DFT-r2SCAN predicts that diamond-structure Si (Fd-3m) in which Be replaces 1.56% of the atoms (N_Be = 7.7×10²⁰ cm⁻³) (periodic array of neutral dopants, at the undoped r2SCAN lattice, no spin-orbit coupling) (remark: not checked against measurements) has a change in energy with doping of the lowest level arising from valence band edge splitting of -0.673 eV, a share of the valence-band-edge spectral weight in the lowest split level of 8 %, a doping-induced shift of the second-lowest sublevel of the split valence band edge of 0.212 eV and a second-lowest-sublevel spectral weight of the split valence band edge Ev of 91 %.

PBEsol on rescaled r2SCAN geometries predicts that cleavage through a sheet of interstitial N in the (111) plane of Ir (Fm-3m) (3.91 N per nm² or 1 per 4 primitive cells of the plane, neutral cell, cut between atomic planes 2.22 Å apart) (remark: not checked against measurements) has a change in relaxed work of separation per N atom (bulk-to-surface segregation energy, negative if embrittling) of -3.09 eV, a relaxed (W_sep − W_sep,pure)/W_sep,pure of -36.6 % and a relaxed work of separation W_sep (both surfaces combined) of 3.38 J m⁻².

HSE06 on r2SCAN geometries gives an H atom (of a hydroxyl; nearest O at 0.976 and 2.01 Å; its O has Ga at 2.00 Å (which has 5 O), Ga at 2.14 Å (5 O), Zn at 2.15 Å (4 O)) at interstitial H (charge -1; as a hydroxyl; nearest metals Ga at 2.5 Å, Zn at 2.6 Å, Ga at 2.7 Å, Zn at 2.7 Å and Zn at 2.9 Å) in amorphous Ga-Zn oxide (Ga:Zn = 2:1) (remark: such values missed their lab check, which had only other elements; a learned potential made the glass; metals trap two of the electrons; includes a lasting rearrangement of the glass) a ²H quadrupole coupling constant C_Q of 0.260 MHz and an EFG asymmetry parameter η of 0.02.

HSE06 ΔSCF on r2SCAN+rVV10 geometries predicts that a Cl atom (in AlCl2; bonded to Al) of reacted AlCl3 (split into AlCl2 (on Ga and N) and Cl (on Ga)) on clean GaN(10-10) (coverage 1.01 per nm²) (remark: its lab check passed, but had no case like this; other products may be lower) has a Cl 2p3/2 BE (vs. E_vac of the adsorbate-free surface, one-point calibration to experiment) of 204.38 eV.

ωB97X-D3(BJ) predicts that the reactant complex of the gas-phase reaction WF6 + Si(NH2)(OSiH3)3 → W(NH2)F5 + SiF(OSiH3)3 (singlet; second reactant: a molecular model of an amino group on oxide; surface modeled: silicon oxynitride) has a relative entropy at 298 K and 1 bar (vs. separated reactants) of -197.4 J/(mol K) and a Hirshfeld partial charge summed over the first reactant's atoms of -0.18 e.

r2SCAN on HSE06 geometries predicts that substitutional Ta on the Al site (TaAl) in wurtzite AlN (charge 0, spin 1, about C3v symmetry, nucleus: Al with 4 N at 1.87 to 1.91 Å, 3.31 Å from the atom with the most spin, mean of 3 alike) (remark: the sign means little, as η is near 1) has an e²qQ/h of ²⁷Al of 2.60 MHz.

LAK on r2SCAN geometries gives an O atom (bonded to 1 In and 2 Ga; 3.23 Å from the defect) at an O vacancy (charge 0; the missing O was bonded to 2 In and 2 Ga; nearest metals Ga at 1.0 Å, Ga at 2.2 Å, In at 2.2 Å, In at 2.8 Å and Ga at 3.2 Å) in amorphous In-Ga-O with In:Ga = 1:5 (remark: such values missed their lab check; a learned potential made the glass) a C_Q(¹⁷O) of 5.33 MHz.

DFT-r2SCAN predicts that an O atom (bonded to 1 In and 3 Zn; 2.87 Å from the defect) at two interstitial H from a split H2 (charge 0; as one H on metal and a hydroxyl; the metals nearest to either H are Zn at 1.7 Å, Zn at 1.7 Å, Zn at 2.3 Å, Zn at 2.4 Å and Zn at 2.6 Å) in amorphous In-Zn-O with In:Zn = 1:5 (remark: such values missed their lab check; a learned potential made the glass) has a C_Q(¹⁷O) of 2.19 MHz and an EFG asymmetry parameter η of 0.85.

ωB97M-V/SMD//B3LYP-D4 gives Si-O bond breaking by H₃PO₄(aq) in SiO₂ modeled as a Si(OSiH₃)₂(OCH₃)-OSiH₃ cluster (3 further explicit waters, etchant at 1 mol/L, associative path) (remark: this method missed its lab check) a third-step (Si–O bond scission) transition-state electronic energy relative to the reactants at infinite separation of -7.1 kJ mol⁻¹ and an electronic energy of the post-reactive complex measured from the reactants at infinite separation of -42.1 kJ mol⁻¹.

HISS + transition-state theory with a kT/h prefactor predicts that a Si dangling bond (backed by two Si and one O) near the interface of HfO2 on Si(001) (0.4 Å into the Si from interface 1, the upper (001) face of Si against HfO2, total charge -1, reaction: Si-H → H in one of that atom's back bonds) (remark: one path at one site in one model; a carrier stays in the bands, so the reacting atoms have another charge; the same calculation in HSE06 missed its lab check) has a log10 of the ZPE-corrected forward rate constant in s⁻¹ at 125 °C of -13.6 and a log10 of the ZPE-corrected forward rate constant in s⁻¹ at 400 °C of -2.5.

DFT-HSE06 predicts that the Be–Al complex (BeC–AlC) in C (Fd-3m, no. 227) (charge +1, spin 1, about C3v symmetry, nucleus: C with 4 C at 1.53 to 1.55 Å, 2.42 Å from the atom with the most spin, mean of 3 alike) has a ¹³C hyperfine tensor eigenvalue with the smallest absolute value of 4.60 MHz, an A(¹³C) principal value (second largest in magnitude) of 4.71 MHz, a largest-magnitude principal value of the ¹³C hyperfine tensor of 10.9 MHz and a core-polarization contribution to the ¹³C isotropic hyperfine coupling constant of -2.14 MHz.

HISS gives an O vacancy near the interface of amorphous Al2O3 on ZnO(11-20) (5.3 Å into the amorphous Al2O3 from interface 1, at a site bonded to 3 Al, Fermi level at the VBM of ZnO, against O2 molecules) (remark: one site in one model; not converged with the cell's size; not checked against measurements) a formation energy of the defect with charge q = +1 of 3.24 eV.

DFT-r2SCAN gives an O atom (bonded to 3 In and 1 Zn; to 4 In and 1 Zn without the defect; 2.73 Å from the defect) at an O vacancy (charge +2; the missing O was bonded to 4 In; nearest metals In at 2.2 Å, In at 2.3 Å, In at 2.4 Å, In at 2.8 Å and Zn at 3.2 Å) in amorphous In-Zn oxide (In:Zn = 1:1) (remark: such values missed their lab check; a learned potential made the glass) a C_Q(¹⁷O) of -2.90 MHz and an EFG asymmetry parameter η of 0.53.

HSE06 ΔSCF on r2SCAN+rVV10 geometries predicts that a surface Zn atom (bonded to O and F, and to C of the adsorbate; 0.1 Å below the adsorbate-free surface's top heavy atom) beside reacted InMe3 (split into C2H6In (on F and O) and CH3 (on Zn)) on fluorinated wurtzite ZnO(10-10), with 11.9 F per nm² (coverage 0.75 per nm²) (remark: its lab check passed, but had no case like this; the surface is metastable, as it has a lower form; its calibration, in a metal, may not carry over; other products may be lower) has a Zn 2p3/2 BE (vs. E_vac of the adsorbate-free surface, one-point calibration to experiment) of 1028.70 eV.

DFT-r2SCAN gives Ni at a Si site of the [001] Σ5 (310) symmetric tilt grain boundary in C1 (CaF2-type) CoSi₂ (one solute atom per 0.89 nm²) (remark: not checked against measurements; the host has moments that may be an artifact; the fracture surfaces are metastable) a free-surface minus interface segregation energy per solute atom (Rice-Wang, negative = embrittling), with the most stable site on either fracture surface of -0.40 eV, a ΔW_sep (solute at its lowest-energy fracture-surface site) of -0.07 J m⁻² and a FS segregation energy of the solute from a substitutional site in bulk CoSi₂, minimum-energy site on either fracture surface (negative = bound) of -1.98 eV.

HSE06 on r2SCAN geometries predicts that an O atom (bonded to 3 Ga; 3.61 Å from the defect) at interstitial H (charge -1; as a hydroxyl; nearest metals Ga at 2.4 Å, Ga at 2.5 Å, Ga at 2.8 Å, Ga at 3.0 Å and Ga at 3.2 Å) in amorphous Ga-Zn oxide (Ga:Zn = 5:1) (remark: such values missed their lab check; a learned potential made the glass; metals trap two of the electrons; includes a lasting rearrangement of the glass) has a C_Q(¹⁷O) of 5.34 MHz.